As4O4Cl4 [I-4] | r²SCAN+rVV10 | D_calc: 2.93 g/cm³ | formation energy with respect to competing phases: 49 meV atom⁻¹ | cohesive energy: 3.49 eV atom⁻¹
In2TeSe2 [R3m] | r²SCAN+rVV10 | hole effective mass in the heaviest direction: 1.106 m_e | splitting between the top two valence bands at the VBM: 0.00 eV | average in-plane hole effective mass: 0.96 m_e